{"compound": "trigonal yttrium oxide fluoride", "system": "C incorporated on the Y sublattice (C_Y)", "method": "DFT (r2SCAN)", "distance between C and its nearest neighbor O in the -4 charge state [Å]": 1.34, "distance of the C atom from the lattice site, charge -4 [Å]": 1.99, "distance between C and its nearest neighbor O in the -5 charge state [Å]": 1.61, "distance of the C atom from the lattice site, charge -5 [Å]": 2.28}
{"compound": "HfSiO4", "space_group": "I41/amd", "system": "C on Hf's site", "method": "hybrid DFT (HSE06)", "distance between C and its nearest neighbor O in the 0 charge state [Å]": 1.27, "distance of the C atom from the lattice site, charge 0 [Å]": 1.45, "distance between C and its nearest neighbor O in the -1 charge state [Å]": 1.37, "distance of the C atom from the lattice site, charge -1 [Å]": 1.15, "distance between C and its nearest neighbor O in the -2 charge state [Å]": 1.39, "distance of the C atom from the lattice site, charge -2 [Å]": 0.89}